Compound & Symmetry & Method & n (E ∥ a, λ = 589 nm) & n$_{b}$(589 nm) & Refractive index for 589 nm light polarised parallel to the c-axis \\
\hline
Li$_{2}$ZnRhF$_{8}$ & Cmmm, no. 65 & r²SCAN shifted to the HSE06 gap & 1.84 & 1.73 & 1.71 \\